Computed values

1. YGaO$_{3}$ (C2/m, monoclinic): TPSS average electron effective mass 0.39 m_0
2. LiO$_{4}$I (I4$_{1}$/a, tetragonal): PBEsol+D3 average electron effective mass 0.43 m_0
3. BaSnHf$_{2}$O$_{6}$ (Amm2, orthorhombic): DFT-PBEsol (remark: doubtful) average electron effective mass 1.16 m_0
4. KSrVO$_{4}$ (Pnma, orthorhombic), ε$_{biax}$ = +1.5% in the (100) plane: DFT-PBE (remark: doubtful) average electron effective mass 5.34 m_0
5. low cristobalite (SiO$_{2}$), P = 10 GPa: DFT (LDA) average electron effective mass 0.46 m_0 [experiment: SiO2 (amorphous): electron mass 0.5 m_e (film, tunnelling effective mass, thermally grown thin oxide, Fowler-Nordheim tunnelling)]
6. ScTeCl, two-dimensional crystal, uniaxial strain of +2% parallel to the shortest primitive vector, no Poisson relaxation: DFT-r2SCAN average electron effective mass 0.88 m_0
7. ordered Ga$_{0.5}$Al$_{0.5}$P (R3m, rhombohedral): PBEsol+SOC (remark: doubtful: the k-points may have missed a band edge, or a crossing of bands) average electron effective mass 0.39 m_0
8. ordered MoSe$_{0.75}$Te$_{1.25}$ (Pm, monoclinic), biaxially strained by -3% in the (001) plane, cell otherwise fixed: PBE+D2 (remark: doubtful) average electron effective mass 0.43 m_0
9. Sc3InAlN5 (Cm), +1.2% biaxial strain in the (100) plane: DFT-PBE average electron effective mass 0.48 m_0
10. GeSi$_{5}$ (Pmma, orthorhombic), P = 4.5 GPa: DFT-PBE (remark: doubtful) average electron effective mass 0.26 m_0
11. ScIn$_{2}$GaN$_{4}$ (C2/m, monoclinic): DFT-r2SCAN average electron effective mass 0.15 m_0
12. GaTe, sheet: revTPSS average electron effective mass 0.27 m_0